compound; space group; case; method; remark; result; measured
Ag2RuBr6; R-3; -; PBEsol; -; calculated E_gap 0.00 eV; -
In3AlP2As2; P3m1; uniaxial strain ∥ [1-100]: -1.5%; CHGNet 0.3.0 (machine-learned potential); without LO-TO splitting; highest optical phonon frequency at Γ 251 cm^-1; -
GaAg3; P-6m2; -; PBEsol; -; product of resistivity and electron mean free path along the c direction 11.98 10⁻¹⁶ Ω m²; -
Al2Tl2SSe3; P3m1; under biaxial strain of -3% in the (0001) plane; PET-OMat-S (machine-learned potential); -; volume 22.6 A^3/atom; -
Sc2HfP2; Immm; -; HSE06; -; volume 20.4 A^3/atom; -
ZrV2Ga4; I4/mmm; -; SG4; -; volume 15.0 A^3/atom; -
Ru2Rh4In5Ga; I4mm; -; r2SCAN; -; "density ρ 10.91 g/cm³; average nearest-neighbour interatomic distance 2.716 Å; length of lattice vector a 4.492 Å; c lattice constant 18.97 Å; average nearest-neighbor distance around Ga (CN = 8) 2.709 Å; average nearest-neighbor distance around In (CN = 8) 2.755 Å"; -
Y4PNS2; P2/m; -; vdW-DF; -; average DOS within approximately ±0.2 eV of the Fermi level 0.316 states/eV per atom; -
ordered GeTe0.75Se0.25; R3m; -; PBEsol; -; "density ρ 6.160 g/cm³; average nearest-neighbour interatomic distance 2.715 Å; length of lattice vector a 8.230 Å; c lattice constant 10.37 Å; average nearest-neighbor distance around Te (CN = 6) 2.949 Å; average nearest-neighbor distance around Se (CN = 6) 2.944 Å"; -
InGaAsP; I212121; -; PBEsol; -; volume 23.9 A^3/atom; -
V2Ga; I4/mmm; -; r2SCAN; -; "ab-plane electron-phonon resistivity at 300 K 21.25 μΩ·cm; phonon contribution to the c-axis resistivity at 300 K 108.6 μΩ·cm; electron-phonon coupling constant λ 0.428; conduction-electron mean free path at 300 K 3.704 nm"; -
tungsten triselenide; Pm-3m; under biaxial strain of +0.8% in the (001) plane; vdW-DF-cx; doubtful; strain energy 1.604 meV/atom; -
CaMg3As2N6; P1; -; PET-OMat-S (machine-learned potential); -; bulk modulus B0 119 GPa; -
Pb3HgSTe3; R3m; -; LDA; without LO-TO splitting; highest optical phonon frequency at Γ 183 cm^-1; -
InAg; P63/mmc; -; MACE-MPA-0 (machine-learned potential); -; lowest Γ-point phonon frequency excluding acoustic modes (imaginary reported as negative) 72.80 cm^-1; -
BeCd2Hg3Te6; P3m1; -; HSE06; -; calculated lowest direct bandgap 0.717 eV; -
AgO2F6; P-1; pressure: 1 GPa; r2SCAN+D3(BJ); "doubtful: the cell may not be fully relaxed; without LO-TO splitting"; highest optical phonon frequency at Γ 1830 cm^-1; -
SiGe3; R-3m; -; GFN1-xTB (tight binding); -; volume 23.7 A^3/atom; -
Cu3Al; I4/mmm; -; r2SCAN+rVV10; -; "average DOS within approximately ±0.2 eV of the Fermi level 0.296 states/eV per atom; average band velocity magnitude at EF 9.804 10⁵ m/s"; -
rhombohedral molybdenum(IV) sulfide; -; uniaxial strain ∥ [11-20]: +1.5%; B3LYP; -; calculated E_gap 1.83 eV; -
ordered LaTe0.5S0.5; R-3m; -; PBEsol; -; "stiffness matrix element C13 58.38 GPa; stiffness matrix element C33 104.7 GPa; stiffness matrix element C44 59.00 GPa; orientationally averaged unscreened plasma frequency 2.372 eV; ωp (basal plane) 2.762 eV; direction-averaged resistivity scaling figure of merit (ρ0λ) 39.72 10⁻¹⁶ Ω m²"; -
trigonal selenium; -; under biaxial strain of -3% in the (10-10) plane; r2SCAN+D3(BJ); without LO-TO splitting; highest optical phonon frequency at Γ 241 cm^-1; unstrained Se (trigonal selenium, P3121): highest zone-centre phonon = 237 cm⁻¹ (single crystal, A1, Raman)
K2CaSn2S4; C2/m; -; PBEsol; doubtful; "mean clamped-ion dielectric constant 5.806; orientationally averaged refractive index in the long-wavelength limit 2.410"; -
BaH2CdO2Cl2; P3m1; -; HSE06; -; E_f -1.63 eV atom⁻¹; -
MgHg6Se5Te2; R3m; under biaxial strain of -0.8% in the (0001) plane; HSE06; -; "strain energy 1.017 meV/atom; ⟨σ∥⟩ (tension positive) -0.656 GPa"; -
Ti3TaNb2W3Al3; Imm2; -; PBEsol; -; lowest Γ-point phonon frequency excluding acoustic modes (imaginary reported as negative) 81.77 cm^-1; -
CrCdAlF6; P312; -; HSE06; -; volume 16.4 A^3/atom; -
SrTiPd2Al; I-4m2; with the lattice vectors of SrScPd2Al; HSE06; -; average DOS within approximately ±0.2 eV of the Fermi level 0.939 states/eV per atom; -
CsRbSe; P42/mmc; -; HSE06; -; electron effective mass 0.34 mₑ; -
LaGd2Pb9; P-3m1; -; PBEsol+U; -; net spin moment 1.21 μ_B/atom; -
GeSi3C3Sn; Cm; -; LDA; -; calculated E_gap 0.00 eV; -
SnGe; P63mc; +0.5% uniaxial strain along [0001]; HSE06; -; calculated E_gap 0.00 eV; -